Computed values

molybdenum thermal ALD on the Mo(111) surface by alternating MoF$_6$ and CH$_3$OH pulses, doses: 10 Pa for 2 s then 100 Pa for 10 s, with 5 s purges | a mean-field microkinetic model on rev-vdW-DF2 (worse than guessing on published processes) (remark: this model missed its lab check; saturation is unsure, as dense layers rebuild the surface; etching, with solid C favoured; that may be false, as this functional puts deposition too far uphill; not yet steady) | net Mo growth per cycle (300 °C) -0.44 atoms/nm²
thermal ALD of MoSi2 on Mo/Si-terminated tetragonal MoSi2(110) from MoCl5, then SiH3N(CH3)2, doses: 10 Pa for 2 s then 100 Pa for 10 s, with 5 s purges | a mean-field microkinetic model on RPBE//rev-vdW-DF2 (worse than guessing on published processes) (remark: this model missed its lab check; some by-products' volatility is assumed; saturation is unsure, as dense layers rebuild the surface; no growth of MoSi2, with solid C favoured; that may be false, as this functional puts deposition too far uphill; the amount may depend on the film's assumed reach) | net Mo growth per cycle (100 °C) 0.00 atoms/nm² | net Si growth per cycle (100 °C) 0.00 atoms/nm² | net Mo growth per cycle (200 °C) 0.00 atoms/nm² | net Si growth per cycle (200 °C) 0.00 atoms/nm² | net Mo growth per cycle (300 °C) 0.00 atoms/nm² | net Si growth per cycle (300 °C) -0.0088 atoms/nm²